Calculated properties

With DFT-HSE06, we obtain for HfO2 with an O vacancy on a threefold site next to Nb and La (Δμ(O) = −3 eV) a trap depth E_t for the first electron of 2.67 eV, a structural relaxation energy associated with the first electron of 1.01 eV, a U parameter of the defect centre of 0.567 eV and a binding energy of 1.14 eV.